Within r²SCAN, Zn substituting for Mg (site 3 of 5) in Mg15Sc in P-6m2 (1 in 45) is found to have an electronic DOS in a window of about ±0.4 eV centered on the Fermi energy of 0.452 states/eV per atom.

Within HSE, a neutral Al vacancy (V_Al) (site 4 of 6) in Re₄Al₁₁ in P-1 (30-atom cell) is found to have an electronic DOS in a window of about ±0.4 eV centered on the Fermi energy of 0.250 states/eV per atom.

Within HSEsol, a neutral Ge vacancy in SnGeSi in P-3m1 (24-atom cell) is found to have an electronic DOS in a window of about ±0.4 eV centered on the Fermi energy of 0.247 states/eV per atom.

Mg on the Ca site (Mg_Ca) in CaZn in P6₃/mmc (25% Mg) was studied in v2-sregTM, where its electronic DOS in a window of about ±0.4 eV centered on the Fermi energy equals 0.623 states/eV per atom.

Within WC, a neutral Ga vacancy (V_Ga) in Ti₅Fe₄Ga in P4/mmm (40-atom cell) is found to have an electronic DOS in a window of about ±0.4 eV centered on the Fermi energy of 0.639 states/eV per atom.

Within r²SCAN, a neutral Si vacancy (V_Si) (next to 1 Nb, 4 Si and 3 Ti) in TiNbSi₄ in C2/m (36-atom cell) is found to have an electronic DOS in a window of about ±0.4 eV centered on the Fermi energy of 0.320 states/eV per atom.

Within rMS-RPBEl, In substituting for Y in YSi2 in P6/mmm (1 in 8) is found to have an electronic DOS in a window of about ±0.4 eV centered on the Fermi energy of 0.508 states/eV per atom.

Within r²SCAN, a neutral Hf antisite on the Pt site (Hf_Pt) in Hf₂Co₂Pt₂ZnAl in P-4m2 (32-atom cell) is found to have an electronic DOS in a window of about ±0.4 eV centered on the Fermi energy of 0.354 states/eV per atom, a degree of spin polarisation around EF of 49.31 %, a M_tot per cell of 11.88 μ_B and a max. atomic spin moment ms of 1.606 μ_B.

Within rVV10, Nb₄GeSe₈ in P-1 is found to have an electronic DOS in a window of about ±0.4 eV centered on the Fermi energy of 0.545 states/eV per atom.

YPd6Sb4 in P-6m2 was studied in HSE, where its electronic DOS in a window of about ±0.4 eV centered on the Fermi energy equals 0.325 states/eV per atom.

O on the N site (O_N) (next to 6 Ti) in Ti₂V₂AlN₃ in P6₃/mmc (16.7% O) was studied in r2SCAN+D3(BJ)-ATM, where its electronic DOS in a window of about ±0.4 eV centered on the Fermi energy equals 0.513 states/eV per atom.

Zr on the Hf site (Zr_Hf) in ScHfTe₄ in P2/m (1 in 4) was studied in r2SCAN+SOC, where its electronic DOS in a window of about ±0.4 eV centered on the Fermi energy equals 0.380 states/eV per atom.